DFT results

At the DD-r2SCAN level, B_i in m-hafnium oxide (in its lowest form at each charge) (remark: not checked against measurements) shows a defect relaxation volume in charge state -1 at E_F = E_VBM of 3.9 Å^3, a relaxation volume ΔV_rel of the -1 charge state, Fermi energy at the conduction band edge of 2.7 Å^3, a sensitivity of the defect formation energy to biaxial tensile strain in the (001) plane, charge state -1, electron chemical potential at the VBM of -224 meV/% and a dE_f/dε (uniaxial stress ∥ [100], tensile ε > 0, q = -1, E_F = E_VBM) of -40 meV/%.
According to r2SCAN meta-GGA, diffusion of interstitial C in dinickel silicide (Pnma, #62) (at the highest saddle for diffusion along [010], C next to 3 Si and 4 Ni) (remark: rough, from a coarse k-mesh) has an Ω_rel of 7.8 Å^3.
At the r2SCAN meta-GGA level, F_O in anatase titanium dioxide (in its lowest form at each charge) (remark: not checked against measurements) shows a defect relaxation volume in charge state +1 at E_F = E_VBM of 2.1 Å^3, a relaxation volume ΔV_rel of the +1 charge state, Fermi energy at the conduction band edge of 1.6 Å^3, a sensitivity of the defect formation energy to biaxial tensile strain in the (001) plane, charge state +1, electron chemical potential at the VBM of -11 meV/%, a lowest slope of formation energy vs. tensile strain among defect orientations, uniaxial stress along [100], charge +1, Fermi level at the valence band maximum of -8 meV/% and a max ∂E_form/∂ε for [100] uniaxial stress, tension positive, maximum taken over orientations, charge state q = +1, ε_F = VBM of -1 meV/%.
According to HSE06 hybrid DFT, B on Ge's site in zinc-blende SiGe (F-43m) (an ordered alloy, in its lowest form at each charge) (remark: not checked against measurements) has a defect relaxation volume in charge state -1 at E_F = E_VBM of -22.4 Å^3, a relaxation volume ΔV_rel of the -1 charge state, Fermi energy at the conduction band edge of -19.6 Å^3, a sensitivity of the defect formation energy to biaxial tensile strain in the (001) plane, charge state -1, electron chemical potential at the VBM of 154 meV/% and a dE_f/dε (uniaxial stress ∥ [110], tensile ε > 0, q = -1, E_F = E_VBM) of 74 meV/%.